Calculated properties

Y2GaTe (space group R-3m), (11-20) surface, 10.1 Å film / r2SCAN / theoretical band-gap energy 0.00 eV
AlAgSSe (space group Cc) / PBEsol / average electron effective mass 0.16 m_0
CaZn4Ge3 (space group P4/mmm), As substituting for Ge (8-fold site), 1 in 12 / PBEsol / DOS within ~0.4 eV of E_F 0.210 states/eV per atom
Pd2Pu (space group Fd-3m) / PBEsol / E_form -0.65 eV atom⁻¹
Sn2Zr2S7Se (space group Pm), neutral native Zr interstitial, 24 atoms per supercell / HSE06+D3(BJ) / theoretical maximum gap around the Fermi energy 0.480 eV / theoretical electronic gap between occupied and empty levels 0.000 eV
Fe2Co3Pt2 (space group C2/m) / HISS / DOS within ~0.4 eV of E_F 0.265 states/eV per atom / spin polarisation near the Fermi level -14.31 % / highest spin moment of any atom 3.452 μ_B
HgCd4SeTe4 (space group I-4) / PBEsol / bulk elastic modulus 43 GPa
In4Ag2RhBa (space group R-3m), (11-20) facet, 11.5 Å thick / HSE06 / vacuum work function 3.73 eV
PdFe4Hf5 (space group P4/mmm), (101) facet, 9.1 Å thick / r²SCAN+rVV10 / DOS within ~0.2 eV of E_F 0.649 states/eV per atom
ramsdellite TiO2 (space group Pnma), substitutional Ge impurity at the Ti site, sublattice concentration 1/8 / PBEsol / theoretical maximum gap around the Fermi energy 2.570 eV / theoretical electronic gap between occupied and empty levels 2.570 eV; vs measured: undoped TiO2 (phase not stated): band gap 3.0 eV (bulk)
AlGa3Ca2, (010)-cut slab, slab thickness of about 9 Å, surface indexed in the ordered cell / r²SCAN-L / DOS within ~0.2 eV of E_F 0.528 states/eV per atom
IrMg3Ca2 (space group P6_3/mmc), (10-10) facet, 5.1 Å thick / r2SCAN (remark: doubtful) / DOS within ~0.2 eV of E_F 0.732 states/eV per atom
WZ AlAs, (11-20) facet, 18.0 Å thick / HSE06@PBE / valence band maximum below the vacuum level 5.68 eV; vs measured: AlAs (F-43m): ionisation energy 6 eV
K2H4CdCr2O10 (space group P-1) / revTPSS / theoretical maximum gap around the Fermi energy 2.924 eV / theoretical electronic gap between occupied and empty levels 2.924 eV
Au4Ag2LiCd2 (space group Cm) / PET-OMAD-S (machine-learned potential) / bulk elastic modulus 109 GPa
Al2S2Se (space group I4_1md), neutral S antisite on the Se site, relative to the pure elements, supercell of 40 atoms / r2SCAN / formation enthalpy -0.30 eV
Sc2O, (101) film, about 12 Å thick, with La for the outermost Sc / PBEsol / DOS within ~0.2 eV of E_F 0.946 states/eV per atom
AlYCO (space group P6_3mc) / GW (G0W0 from r²SCAN) / theoretical maximum gap around the Fermi energy 2.363 eV / theoretical electronic gap between occupied and empty levels 2.363 eV
TcAg2Br6, isolated sheet / MS-B86bl / vacuum work function 5.73 eV
SnHf4S7Se3 (space group P3m1), neutral Se vacancy (site 2 of 3), 45 atoms per supercell / r2SCAN (remark: doubtful: the moment doesn't fit the electron count, so bands are partly filled on this k-mesh) / net spin magnetic moment per cell 1.695 μ_B / highest spin moment of any atom 0.253 μ_B
AcIrCoO6 (space group P312) / PBEsol (remark: doubtful: the average over energy may be far from the value at the Fermi level itself, and can even change the other way) / DOS within ~0.4 eV of E_F 0.637 states/eV per atom
V3TiO8 (space group P1) / r2SCAN / DOS within ~0.4 eV of E_F 0.236 states/eV per atom / spin polarisation near the Fermi level 99.74 % / highest spin moment of any atom 1.050 μ_B
Pd4Ti (space group I4/m), (001) facet, 3.8 Å thick / PBEsol / DOS within ~0.2 eV of E_F 0.893 states/eV per atom
Ta2HfSe6 (space group C2/m) / optB88-vdW / DOS within ~0.2 eV of E_F 0.506 states/eV per atom